DFT results

formula & case & functional & remark & result \\
\hline
Ni/Si-terminated NiSi(111) with one Si atom 2.5 Å below the surface replaced by N & axes b < a < c & r²SCAN+rVV10 on rescaled rev-vdW-DF2 geometries & the same calculation in rev-vdW-DF2 missed its lab check on pure metals; metastable, as the impurity lies lower away from the site & substitution energy (N taken from gaseous NH3 minus 3/2 H2, Si returned to solid Si) 3.91 eV; segregation energy (from the like site 4.9 Å deep, negative if this site is favored) -0.13 eV \\
As in place of one Pt atom in the top plane of the Pt(111) surface & - & RPBE on rescaled rev-vdW-DF2 geometries & the same calculation in rev-vdW-DF2 missed its lab check on pure metals & substitution energy (As taken from gaseous AsH3 minus 3/2 H2, Pt returned to solid Pt) -1.14 eV; segregation energy (from the like site 4.6 Å deep, negative if this site is favored) -0.69 eV \\
single bromine solute atom on a substitutional site 0.3 Å below the (10-11) surface of ruthenium & Br relaxes off the site & BEEF-vdW on rescaled rev-vdW-DF2 geometries & the same calculation in rev-vdW-DF2 missed its lab check on pure metals & substitution energy (Br taken from gaseous HBr minus ½ H2, Ru returned to solid Ru) -0.67 eV; segregation energy (from the like site 4.4 Å deep, negative if this site is favored) -4.99 eV \\
Hf_W in WSi2(112) (tetragonal, Si-terminated, site depth 5.1 Å) & - & rev-vdW-DF2 & this method missed its lab check on pure metals & substitution energy (Hf taken from solid Hf, W returned to solid W) 0.28 eV \\
Ru_Pd in the outermost atomic layer of Pd(100) & - & r²SCAN+rVV10 on rescaled rev-vdW-DF2 geometries & the same calculation in rev-vdW-DF2 missed its lab check on pure metals; magnetic, but relaxed without spin & substitution energy (Ru taken from solid Ru, Pd returned to solid Pd) 1.13 eV; segregation energy (from the like site 3.9 Å deep, negative if this site is favored) 0.65 eV \\
single Hf-for-Nb substitution 0.7 Å under the terminating Si plane of NbSi2(10-12) & - & RPBE on rescaled rev-vdW-DF2 geometries & the same calculation in rev-vdW-DF2 missed its lab check on pure metals & substitution energy (Hf taken from solid Hf, Nb returned to solid Nb) 0.12 eV; segregation energy (from the like site 4.1 Å deep, negative if this site is favored) -0.21 eV \\
Br_Si in CoSi2(111) (Si termination, depth 1.5 Å) & - & BEEF-vdW on rescaled rev-vdW-DF2 geometries & the same calculation in rev-vdW-DF2 missed its lab check on pure metals; the thin clean slab is slightly more stable with its upper planes slid; metastable, as the impurity lies over 1 eV lower away from the site & substitution energy (Br taken from gaseous HBr minus ½ H2, Si returned to solid Si) 3.45 eV; segregation energy (from the like site 6.1 Å deep, negative if this site is favored) 0.03 eV \\
single ruthenium solute atom on a substitutional site 1.4 Å below the (100) surface of molybdenum & - & RPBE on rescaled rev-vdW-DF2 geometries & the same calculation in rev-vdW-DF2 missed its lab check on pure metals & substitution energy (Ru taken from solid Ru, Mo returned to solid Mo) 0.51 eV; segregation energy (from the like site 4.6 Å deep, negative if this site is favored) 0.11 eV \\
C in place of one Si atom 1.9 Å below the Si-terminated TaSi2(10-12) surface & C relaxes off the site & RPBE on rescaled rev-vdW-DF2 geometries & the same calculation in rev-vdW-DF2 missed its lab check on pure metals & substitution energy (C taken from gaseous CH4 minus 2 H2, Si returned to solid Si) 3.48 eV; segregation energy (from the like site 4.2 Å deep, negative if this site is favored) -1.09 eV \\
O in place of one Al atom 2.3 Å below the Al-terminated θ-CuAl2(001) surface & O relaxes off the site & rev-vdW-DF2 & this method missed its lab check on pure metals; metastable, as the impurity lies lower away from the site & substitution energy (O taken from gaseous H2O minus H2, Al returned to solid Al) -0.52 eV; segregation energy (from the like site 4.7 Å deep, negative if this site is favored) 0.08 eV \\
In in place of one Ta atom in the top plane of the Ta(110) surface & - & RPBE on rescaled rev-vdW-DF2 geometries & the same calculation in rev-vdW-DF2 missed its lab check on pure metals & substitution energy (In taken from gaseous InH3 minus 3/2 H2, Ta returned to solid Ta) -2.53 eV; segregation energy (from the like site 4.6 Å deep, negative if this site is favored) -1.13 eV \\
O in place of one Ni atom 0.7 Å below the Ni-terminated δ-Ni2Si(100) surface & axes b < a < c, O relaxes off the site & r²SCAN+rVV10 on rescaled rev-vdW-DF2 geometries & the same calculation in rev-vdW-DF2 missed its lab check on pure metals; the clean slab may be magnetic & substitution energy (O taken from gaseous H2O minus H2, Ni returned to ferromagnetic solid Ni) 0.64 eV \\
Ta in place of one Ir atom in the top plane of the Ir(111) surface & - & RPBE on rescaled rev-vdW-DF2 geometries & the same calculation in rev-vdW-DF2 missed its lab check on pure metals & substitution energy (Ta taken from solid Ta, Ir returned to solid Ir) -1.88 eV; segregation energy (from the like site 4.4 Å deep, negative if this site is favored) 0.32 eV \\
substitutional Zn at the Al site 2.1 Å below the Al/Co-terminated CoAl(110) surface & - & BEEF-vdW on rescaled rev-vdW-DF2 geometries & the same calculation in rev-vdW-DF2 missed its lab check on pure metals; run without spin, though it may be magnetic & substitution energy (Zn taken from solid Zn, Al returned to solid Al) 1.31 eV; segregation energy (from the like site 4.1 Å deep, negative if this site is favored) 0.07 eV \\
single In-for-Mo substitution 1.5 Å under the terminating Si plane of Mo3Si(110) & In relaxes off the site & rev-vdW-DF2 & this method missed its lab check on pure metals & substitution energy (In taken from gaseous InH3 minus 3/2 H2, Mo returned to solid Mo) -0.77 eV; segregation energy (from the like site 4.1 Å deep, negative if this site is favored) -1.53 eV \\
Ta in place of one Nb atom 4.6 Å below the Nb(110) surface & - & BEEF-vdW on rescaled rev-vdW-DF2 geometries & the same calculation in rev-vdW-DF2 missed its lab check on pure metals & substitution energy (Ta taken from solid Ta, Nb returned to solid Nb) -0.02 eV \\
substitutional tungsten impurity on a host site 0.7 Å below the stepped (211) face of rhodium & - & BEEF-vdW on rescaled rev-vdW-DF2 geometries & the same calculation in rev-vdW-DF2 missed its lab check on pure metals & substitution energy (W taken from solid W, Rh returned to solid Rh) -0.60 eV; segregation energy (from the like site 4.5 Å deep, negative if this site is favored) 0.26 eV \\
Nb in place of one Si atom 3.0 Å below the Si-terminated NiSi2(111) surface & - & BEEF-vdW on rescaled rev-vdW-DF2 geometries & the same calculation in rev-vdW-DF2 missed its lab check on pure metals & substitution energy (Nb taken from solid Nb, Si returned to solid Si) 0.44 eV; segregation energy (from the like site 4.6 Å deep, negative if this site is favored) -0.22 eV \\
Al in place of one Cu atom 1.8 Å below the Cu(100) surface & - & r²SCAN+rVV10 on rescaled rev-vdW-DF2 geometries & the same calculation in rev-vdW-DF2 missed its lab check on pure metals & substitution energy (Al taken from solid Al, Cu returned to solid Cu) -0.66 eV; segregation energy (from the like site 5.4 Å deep, negative if this site is favored) 0.06 eV \\
P_Mo in MoSi2(10-11) (hexagonal, Si termination, site depth 4.6 Å) & - & rev-vdW-DF2 & this method missed its lab check on pure metals & substitution energy (P taken from gaseous PH3 minus 3/2 H2, Mo returned to solid Mo) 3.85 eV \\
Al/Sc-terminated Al3Sc(111) with one Sc atom 2.6 Å below the surface replaced by Si & - & r²SCAN+rVV10 on rescaled rev-vdW-DF2 geometries & the same calculation in rev-vdW-DF2 missed its lab check on pure metals & substitution energy (Si taken from solid Si, Sc returned to solid Sc) 3.13 eV; segregation energy (from the like site 4.9 Å deep, negative if this site is favored) -0.36 eV \\
single nickel solute atom on a substitutional site 4.6 Å below the (100) surface of tungsten & - & RPBE on rescaled rev-vdW-DF2 geometries & the same calculation in rev-vdW-DF2 missed its lab check on pure metals & substitution energy (Ni taken from ferromagnetic solid Ni, W returned to solid W) 1.12 eV \\
Si_Ir in IrSi(011) (Si termination, depth 3.5 Å) & axes b < a < c & r²SCAN+rVV10 on rescaled rev-vdW-DF2 geometries & the same calculation in rev-vdW-DF2 missed its lab check on pure metals; a whole plane shifted sideways, so it may depend on the slab's size & substitution energy (Si taken from solid Si, Ir returned to solid Ir) 1.44 eV \\
Al/Ni-terminated NiAl(110) with one Ni atom 0.2 Å below the surface replaced by Cu & - & rev-vdW-DF2 & this method missed its lab check on pure metals & substitution energy (Cu taken from solid Cu, Ni returned to ferromagnetic solid Ni) 0.46 eV; segregation energy (from the like site 4.2 Å deep, negative if this site is favored) -0.39 eV \\